Computed values

* monoclinic Hf3VS8 (#10), Vac_Hf⁰ center (site 3 of 3), 24-atom cell, chemical potentials of the pure elements: SevenNet-l3i5 (machine-learned potential) (remark: doubtful: it includes the strain energy of another functional's geometry) E_form 7.41 eV
* monoclinic Zn3Mo2O9 (#11): TASK calculated maximum bandgap in the neighbourhood of the Fermi energy 3.445 eV, calculated occupied-unoccupied gap 3.445 eV
* hexagonal Ca4Mg3H14 (#189), V_H⁰ center (12-fold site), periodic cell with 63 atoms: HSE06 calculated maximum bandgap in the neighbourhood of the Fermi energy 2.562 eV, calculated occupied-unoccupied gap 1.328 eV, net μ_spin per cell 1 μB, largest atomic spin magnetic moment 0.043 μB
* Au4Ag3In2 (C2/m): LDA (VWN) mean density of states in a window of roughly ±0.4 eV centred on E_F 0.308 states/eV per atom
* tetragonal ScTiCu4In2 (#123), V_In⁰ center (site 1 of 2), 32-atom cell, chemical potentials of the pure elements: PBEsol E_form 2.24 eV
* In2Sb2S3Te3 (R3m): optB88-vdW calculated maximum bandgap in the neighbourhood of the Fermi energy 0.222 eV, calculated occupied-unoccupied gap 0.222 eV
* CsCl-type RhAl, Ge_Rh center, substituted fraction x = 1/32: PBEsol mean density of states in a window of roughly ±0.4 eV centred on E_F 0.331 states/eV per atom
* SrMgAl2Si2 (P-3m1): HSE06 mean density of states in a window of roughly ±0.4 eV centred on E_F 0.241 states/eV per atom
* NbGe, slab model of the (001) surface, approx. thickness 10 Å, Ta instead of the outermost Nb: PBEsol mean density of states in a window of roughly ±0.2 eV centred on E_F 0.478 states/eV per atom
* tetragonal Ta5Nb4Pd (#123): HSE06 calculated VBM–CBM gap 0.00 eV
* orthorhombic CdTe (#62), (100)-oriented surface, 14.1 Å thick layer: sX-LDA calculated VBM–CBM gap 1.19 eV [expt.: bulk CdTe (cubic, F-43m): band gap = 1.45 eV]
* monoclinic Ag2HgSiSSe3 (#8), As_S center, substituted fraction x = 1/4: AM05 (remark: doubtful: it includes the strain energy of another functional's geometry) substitution energy E_sub 1.18 eV